Simulation summary

formula  system  theory  remark  result
hydroxylated α-Al2O3(0001), with 15.3 bridging OH per nm²  ordered monolayer of the aminosilane C10H16F9NSi (O-H* + R-SiMe2(NMe2) → O-SiMe2R* + HNMe2, R = 1H,1H,2H,2H-perfluorohexyl), 2.04 molecules per nm², 2 per cell  BEEF-vdW on rev-vdW-DF2 geometries  this kind of calculation missed its lab check; such changes were mostly too negative  coating-induced vacuum level shift without band bending 1.02 eV
clean ZrN(100)  ordered monolayer of the phosphonic acid C12H27O3P (R-PO(OH)2 → RPO3H* + ½ H2, R = dodecyl), 4.77 molecules/nm², 1 per cell  optB88-vdW on rev-vdW-DF2 geometries  this kind of calculation missed its lab check; such changes were mostly too negative; noisy by about 0.05 eV  ΔWF upon coating 0.22 eV
bare CoSi2(111), ending in a Si-Co-Si trilayer  ordered monolayer of the thiol C6H6S (R-SH → RS* + ½ H2, R = phenyl), 4.1 molecules/nm², 2 per cell  optB88-vdW on rev-vdW-DF2 geometries  this kind of calculation missed its lab check; such changes were mostly too negative; noisy by about 0.05 eV  ΔWF upon coating -1.72 eV
clean Ag(111)  ordered monolayer of the thiol C11H24OS (R-SH → RS* + ½ H2, R = 11-hydroxyundecyl), 4.63 molecules/nm², 1 per cell  r2SCAN+rVV10 on rev-vdW-DF2 geometries  this kind of calculation missed its lab check; without the metal adatoms that real thiolates bind; such changes were mostly too negative  ΔWF upon coating -0.15 eV
4H-SiC(0001), with one OH on each top Si atom  ordered monolayer of the silanetriol C11H27NO3Si (O-H* + R-Si(OH)3 → O-Si(OH)2R* + H2O, R = 11-aminoundecyl), 4.88 molecules/nm², 2 per cell  BEEF-vdW on rev-vdW-DF2 geometries  this kind of calculation missed its lab check; on the hexagonally stacked one of this polytype's two terraces; such changes were mostly too negative; the silanes aren't cross-linked; the uncoated slab has two close forms, which differ in work function  coating-induced vacuum level shift without band bending 0.45 eV
bare tetragonal W2N(001), of the β-Mo2N type  ordered monolayer of the thiol C4H10S (R-SH → RS* + ½ H2, R = butyl), 5.46 molecules per nm², 1 per cell  r2SCAN+rVV10 on rev-vdW-DF2 geometries  this kind of calculation missed its lab check; such changes were mostly too negative  ΔWF upon coating -0.77 eV
adsorbate-free wurtzite-structure ZnO(10-10)  ordered monolayer of the thiol C11H24S (R-SH → RS* + H*, R = undecyl, H* on a surface anion), 4.47 molecules/nm², 3 per cell  rev-vdW-DF2  this kind of calculation missed its lab check; such changes were mostly too negative  coating-induced vacuum level shift without band bending -0.83 eV
clean NiAl(110)  ordered monolayer of the amine C10H6F17N (R-NH2 → RNH2*, R = 1H,1H,2H,2H-perfluorodecyl), 2.47 molecules/nm², 2 per cell  optB88-vdW on rev-vdW-DF2 geometries  this kind of calculation missed its lab check; such changes were mostly too negative; noisy by about 0.05 eV  ΔWF upon coating -1.15 eV
bare Al(111)  ordered monolayer of the carboxylic acid C12H24O3 (R-COOH → RCOO* + ½ H2, R = 11-hydroxyundecyl), 3.63 molecules per nm², 1 per cell  r2SCAN+rVV10 on rev-vdW-DF2 geometries  this kind of calculation missed its lab check; such changes were mostly too negative; a thicker slab binds a little more weakly  ΔWF upon coating -1.39 eV
clean rutile TiO2(110)  ordered monolayer of the thiol C11H22S (R-SH → RS* + H*, R = undec-10-enyl, H* on a surface anion), 3.49 molecules/nm², 2 per cell  r2SCAN+rVV10 on rev-vdW-DF2 geometries  this kind of calculation missed its lab check; sensitive to the slab's thickness; such changes were mostly too negative; protons moved, so the layer isn't quite the equation's product  coating-induced vacuum level shift without band bending -1.00 eV
clean AlN(10-10)  ordered monolayer of the carboxylic acid C12H25NO2 (R-COOH → RCOO* + H*, R = 11-aminoundecyl, H* on a surface anion), 3.24 molecules/nm², 1 per cell  r2SCAN+rVV10 on rev-vdW-DF2 geometries  this kind of calculation missed its lab check; such changes were mostly too negative  coating-induced vacuum level shift without band bending -2.26 eV
hydroxylated monoclinic ZrO2(-111) with 4.5 bridging OH per nm²  ordered monolayer of the aminosilane C12H29NSi (O-H* + R-SiMe2(NMe2) → O-SiMe2R* + HNMe2, R = octyl), 2.25 molecules/nm², 1 per cell  rev-vdW-DF2  this kind of calculation missed its lab check; such changes were mostly too negative; includes a rearrangement of the surface  coating-induced vacuum level shift without band bending 0.15 eV
H-capped Ge(111) (every first-layer Ge bearing a single H)  ordered monolayer of the alkyne C10H18 (Ge-H* + R-C≡CH → Ge-CH=CHR*, R = octyl), 4.81 molecules/nm², 2 per cell  BEEF-vdW on rev-vdW-DF2 geometries  this kind of calculation missed its lab check; such changes were mostly too negative  coating-induced vacuum level shift without band bending -1.07 eV
H-terminated (111) face of diamond, one H on every top C atom  ordered monolayer of the alkene C12H7F17 (C-H* + R-CH=CH2 → C-CH2CH2R*, R = 1H,1H,2H,2H-perfluorodecyl), 2.61 molecules/nm², 1 per cell  optB88-vdW on rev-vdW-DF2 geometries  this kind of calculation missed its lab check; such changes were mostly too negative  coating-induced vacuum level shift without band bending 0.30 eV
bare Re(0001)  ordered monolayer of the phosphonic acid C6H7O3P (R-PO(OH)2 → RPO3H* + ½ H2, R = phenyl), 3.81 molecules per nm², 2 per cell  rev-vdW-DF2  this kind of calculation missed its lab check; such changes were mostly too negative  ΔWF upon coating -2.65 eV
clean Ir(111)  ordered monolayer of the thiol C11H25NS (R-SH → RS* + ½ H2, R = 11-aminoundecyl), 5.24 molecules/nm², 1 per cell  rev-vdW-DF2  this kind of calculation missed its lab check; such changes were mostly too negative  ΔWF upon coating -2.67 eV
clean Pt(111)  ordered monolayer of the carboxylic acid C7H6O2 (R-COOH → RCOO* + ½ H2, R = phenyl), 5 molecules/nm², 2 per cell  optB88-vdW on rev-vdW-DF2 geometries  this kind of calculation missed its lab check; such changes were mostly too negative; noisy by about 0.05 eV  ΔWF upon coating -2.29 eV
clean Au(111)  ordered monolayer of the alcohol C18H38O (R-OH → RO* + ½ H2, R = octadecyl), 5.49 molecules/nm², 2 per cell  r2SCAN+rVV10 on rev-vdW-DF2 geometries  this kind of calculation missed its lab check; such changes were mostly too negative; without the herringbone reconstruction  ΔWF upon coating -0.58 eV
bare θ-TaN(0001), ending in Ta  ordered monolayer of the phosphonic acid C18H39O3P (R-PO(OH)2 → RPO3H* + ½ H2, R = octadecyl), 4.48 molecules per nm², 1 per cell  optB88-vdW on rev-vdW-DF2 geometries  this kind of calculation missed its lab check; such changes were mostly too negative; noisy by about 0.05 eV  ΔWF upon coating -3.43 eV
uncovered β-Ga2O3 (010) surface  ordered monolayer of the amine C4H11N (R-NH2 → RNH2*, R = butyl), 1.46 molecules/nm², 1 per cell  rev-vdW-DF2  this kind of calculation missed its lab check; such changes were mostly too negative  coating-induced vacuum level shift without band bending -1.18 eV
clean rutile SnO2(110)  ordered monolayer of the thiol C11H24OS (R-SH → RS* + H*, R = 11-hydroxyundecyl, H* on a surface anion), 3.11 molecules/nm², 2 per cell  r2SCAN+rVV10 on rev-vdW-DF2 geometries  this kind of calculation missed its lab check; sensitive to the slab's thickness; such changes were mostly too negative  coating-induced vacuum level shift without band bending -1.48 eV
adsorbate-free monoclinic HfO2(001) surface  ordered monolayer of the alcohol C10H5F17O (R-OH → RO* + H*, R = 1H,1H,2H,2H-perfluorodecyl, H* on a surface anion), 3.79 molecules/nm², 1 per cell  r2SCAN+rVV10 on rev-vdW-DF2 geometries  this kind of calculation missed its lab check; such changes were mostly too negative; the surface may rebuild to a lower form  coating-induced vacuum level shift without band bending 0.56 eV
clean RuAl(110)  ordered monolayer of the carboxylic acid C13H10O2 (R-COOH → RCOO* + ½ H2, R = biphenyl-4-yl), 3.99 molecules/nm², 2 per cell  rev-vdW-DF2  this kind of calculation missed its lab check; r2SCAN+rVV10's magnetism here may be an artefact; such changes were mostly too negative  ΔWF upon coating -1.37 eV
clean Cu(100)  ordered monolayer of the carboxylic acid C13H23F3O2 (R-COOH → RCOO* + ½ H2, R = 12,12,12-trifluorododecyl), 3.16 molecules/nm², 1 per cell  BEEF-vdW on rev-vdW-DF2 geometries  this kind of calculation missed its lab check; such changes were mostly too negative  ΔWF upon coating -0.03 eV